Crystal  Symmetry  System  measured  Method  Remark  Result
Ga2AsSeCl  Pmn21  -  -  rev-vdW-DF2  -  net magnetic moment μ 0.00 μB/atom
NaLi$_2$NbSe$_4$  C2, No. 5  -  -  r²SCAN+rVV10  -  volume per atom 21.7 Å³/atom
KTlWO$_4$  C2/c, No. 15  -  -  r²SCAN+rVV10  -  net magnetic moment μ 0.00 μB/atom
Tl$_2$FeGaS$_4$  C2, No. 5  -  -  r²SCAN+rVV10  -  computed band gap 1.18 eV
Hg$_2$WO$_4$  C2/c, No. 15  -  -  DFT-r2SCAN  -  conduction-band density of states effective mass 2.02 mₑ; lightest principal electron mass 0.25 mₑ; heaviest principal electron mass 3.64 mₑ; energy separation to the next conduction band at the CBM 0.36 eV; density of states effective mass of holes m$_{dh}$ 1.17 mₑ; hole effective mass in the lightest direction 0.44 mₑ
dolomite-type BaSn(BO$_3$)$_2$  -  -  -  DFT-PBEsol  -  net magnetic moment μ 0.00 μB/atom
Sc$_5$Al$_3$O$_{12}$  Ia-3d, No. 230  -  -  DFT-r2SCAN  -  density 3.83 g/cm3; formation energy with respect to competing phases 84 meV per atom; E$_{coh}$ 6.82 eV per atom
Cs3AuSn4  Pmmn  -  -  r²SCAN+rVV10, averaged at 300 K  -  ⟨m$_h$*⟩ 0.46 mₑ
Sr$_4$GaGe$_3$  Pmm2, No. 25  -  -  DFT-r2SCAN  -  net magnetic moment μ 0.00 μB/atom
Ta8Ni8GeSi7  Pm  -  -  DFT-r2SCAN  -  modulus of rigidity 98 GPa; modulus of elasticity in tension 258 GPa
CaMnHgP$_2$  P2$_1$/m, No. 11  -  -  r²SCAN+rVV10  -  formation energy -0.71 eV per atom
ScRh4Ir  C2/m  -  -  r²SCAN, from the optical spectrum  -  intraband plasma frequency 5.09 eV
Mn$_2$Pd$_4$As  I4/mmm, No. 139  -  -  DFT-r2SCAN  -  net magnetic moment μ 0.00 μB/atom
NbN2  P-6m2  -  -  DFT-r2SCAN  -  volume per atom 10.6 Å³/atom
CaSnSe$_2$  R-3m, No. 166  -  -  r²SCAN+rVV10  -  net magnetic moment μ 0.00 μB/atom
ZnS  P3m1  -  ZnS (cubic, F-43m): band gap 3.68 eV (298 K)  DFT-HSE06  -  computed band gap 3.40 eV
tetragonal inverse spinel Zn$_2$GeO$_4$  -  -  Zn2GeO4 (R-3): density 4.823 g/cm³  DFT-r2SCAN  -  density 6.11 g/cm3; formation energy with respect to competing phases -29 meV per atom; E$_{coh}$ 4.35 eV per atom
Na$_3$TaO$_4$  C2/m, No. 12  -  -  DFT-r2SCAN  -  density 5.38 g/cm3; formation energy with respect to competing phases -100 meV per atom; E$_{coh}$ 5.34 eV per atom
ordered K$_{0.5}$Li$_{0.5}$Bi  P4/mmm, No. 123  -  -  DFT-r2SCAN  -  density 6.67 g/cm3; formation energy with respect to competing phases 98 meV per atom; D(E$_F$) 0.34 per eV per atom
NaNbF6  Fm-3m  -  -  r²SCAN+rVV10  -  formation energy -3.36 eV per atom
CsLaZnTe3  Cmcm  -  -  r²SCAN+rVV10  without LO-TO splitting  top zone-centre optical mode 185 cm-1
Cs$_2$Ag$_2$Cl  I4/mmm, No. 139  treated as non-magnetic  -  vdW-DF3-opt2  -  density 5.33 g/cm3; D(E$_F$) 0.27 per eV per atom
ScClF2  P4/mmm  -  -  DFT-r2SCAN  without LO-TO splitting  top zone-centre optical mode 452 cm-1
NaSbO2  C2/c  -  -  DD-r²SCANH with spin-orbit coupling  -  excess of the smallest direct bandgap over the fundamental bandgap at the DD-r2SCANH level 0.06 eV